First-principles data

With transition-state theory on r²SCAN+rVV10, we obtain for the reaction O-H* + Hf(NMe2)4 → O-Hf(NMe2)3* + HNMe2 (Hf(NMe2)4 = tetrakis(dimethylamido)hafnium) at a full inhibitor layer of pinacolborane (bound by HBpin + H* → BC6H12O2* + H2; 3.3 per nm²), less one molecule per cell, on amorphous HfO2 with 6.7×10¹⁴ OH/cm² (1.19 nm² cell, gas at 10 Pa) (remark: not checked against measurements; a surface atom is drawn up, over an unknown barrier; an unconfirmed saddle; one patch of a glass that a learned potential made; the separated products may be too high; with estimated vibrations) a log10 of the site-normalized net reaction rate in s⁻¹ at 150 °C, with competing channels neglected of -27.9, a log10 of the site-normalized net reaction rate in s⁻¹ at 250 °C, with competing channels neglected of -23.6 and a log10 of the site-normalized net reaction rate in s⁻¹ at 350 °C, with competing channels neglected of -20.7.
With transition-state theory on rev-vdW-DF2//r²SCAN+rVV10, we obtain for the reaction [C4H12NSi]* + RuCpEt(CO)2 → [C4H12NSi]Ru(C5H5)Et(CO)* + CO (RuCpEt(CO)2 = dicarbonyl(cyclopentadienyl)(ethyl)ruthenium) at a full inhibitor layer of bis(dimethylamino)dimethylsilane (bound by SiMe2(NMe2)2 + H* → SiC4H12N* + C2H7N; 2.1 per nm²) on amorphous SiO2 with 4.1 OH per nm² (1.45 nm² cell, gas at 10 Pa) (remark: not checked against measurements; from a constrained structure, not a true saddle; one patch of a glass that a learned potential made; the slab has a lower form; with estimated vibrations) a log10 of the site-normalized net reaction rate in s⁻¹ at 150 °C, with competing channels neglected of -23.3, a log10 of the site-normalized net reaction rate in s⁻¹ at 250 °C, with competing channels neglected of -19.1 and a log10 of the site-normalized net reaction rate in s⁻¹ at 350 °C, with competing channels neglected of -16.2.
Calculations on the reaction [C9H15N2]* + Ru(tmm)(CO)3 → [C9H15N2]Ru(tmm)(CO)2* + CO (Ru(tmm)(CO)3 = tricarbonyl(trimethylenemethane)ruthenium) at a full inhibitor layer of 1,3-diisopropylimidazol-2-ylidene (bound by IiPr → C9H15N2* + ½ H2; 1.7 per nm²), less one molecule per cell, on bare (100) face of TiN (1.78 nm² cell, gas at 10 Pa) with transition-state theory on optB88-vdW//r²SCAN+rVV10 (remark: not checked against measurements; a lower path may exist; an upper limit; from a constrained structure, not a true saddle; other bonds change too; the final products' energy is unknown; the true top may be higher; with estimated vibrations) yield a log10 of the site-normalized net reaction rate in s⁻¹ at 150 °C, with competing channels neglected of -23.8, a log10 of the site-normalized net reaction rate in s⁻¹ at 250 °C, with competing channels neglected of -19.2 and a log10 of the site-normalized net reaction rate in s⁻¹ at 350 °C, with competing channels neglected of -16.5.
With transition-state theory on optB88-vdW//r²SCAN+rVV10, we obtain for the reaction HfCl4 → HfCl3* + Cl* at a full inhibitor layer of 1,2-ethanedithiol (bound by ethanedithiol → C2H5S2* + ½ H2; 6.1 per nm²), less one molecule per cell, on clean Cu(111) (1.48 nm² cell, gas at 10 Pa) (remark: not checked against measurements; a surface atom is drawn up, over an unknown barrier; an unconfirmed saddle; the product can fall back, so it assumes a further step that takes 1 s; the reference layer relaxed to a lower form; with estimated vibrations) a log10 of the site-normalized net reaction rate in s⁻¹ at 150 °C, with competing channels neglected of -21.1, a log10 of the site-normalized net reaction rate in s⁻¹ at 250 °C, with competing channels neglected of -18.0 and a log10 of the site-normalized net reaction rate in s⁻¹ at 350 °C, with competing channels neglected of -17.0.